Calculated properties

When S-adsorbed NiSi(010) (10.6 atoms/nm² on the bare surface, Pnma setting with b shortest) (1.13 nm² slab cell) is calculated with rev-vdW-DF2//r²SCAN+rVV10 (remark: a rebuilt layer, which a real surface needn't reach; the starting surface has a lower form), the Φ is 5.51 eV and the work function shift with respect to the unmodified surface is 0.64 eV.
We ran r²SCAN on r²SCAN+rVV10 geometries on an Al atom (bonded to O and 2 C, and to O of the surface) of intact adsorbed AlMe2(OiPr) on bare (100) face of MgO (adsorbed at an areal density of 0.71/nm²) and found that its Al Bader charge (ground state) is 2.37 e, its Al Bader charge (core-hole state, incl. hole charge) is 2.58 e and its adsorbate Bader electron gain in the core-hole state (overstates charge transfer) is 0.20.